DFT results

At the r2SCAN+U level, ZnInVF6 (space group C2) shows a log-log slope of magnetic moment versus volume of 0.00 and a bulk modulus under hydrostatic loading of 33.9 GPa. According to r2SCAN+U, trigonal TaVMoO6 (space group P-31c) has a log-log slope of magnetic moment versus volume of 0.26 and a bulk modulus under hydrostatic loading of 223 GPa. At the r2SCAN+rVV10 level, orthorhombic BiMnSn2Se5 (space group Cmc2_1) shows a log-log slope of magnetic moment versus volume of 0.10 and a bulk modulus under hydrostatic loading of 22.5 GPa. At the r2SCAN meta-GGA level, tetragonal MgMnPt6 (space group P4/mmm) shows a log-log slope of magnetic moment versus volume of 0.46 and a bulk modulus under hydrostatic loading of 215 GPa. According to r2SCAN meta-GGA, tetragonal Ti5CoZn4 (space group P4/mmm) has a log-log slope of magnetic moment versus volume of 1.14 and a bulk modulus under hydrostatic loading of 121 GPa. At the r2SCAN meta-GGA level, Sc4FePt (space group C2/c) shows a log-log slope of magnetic moment versus volume of 1.11 and a bulk modulus under hydrostatic loading of 67.6 GPa. At the r2SCAN meta-GGA level, VNiPt (space group Pmmm) shows a log-log slope of magnetic moment versus volume of 19.9 and a bulk modulus under hydrostatic loading of 245 GPa. According to r2SCAN meta-GGA, YSc2Fe9 (space group R-3m) has a log-log slope of magnetic moment versus volume of 0.79 and a bulk modulus under hydrostatic loading of 118 GPa.